Simulation summary

Q: What does r²SCAN give for Cu9Rb2S6 (space group Pm)?
A: The magnetization M is 0.00 μ_B/atom.

Q: What does GGA-PBE give for the (0 0 1) AuCdPt2 surface (space group P2/m)?
A: The γ_surf is 0.76 J/m².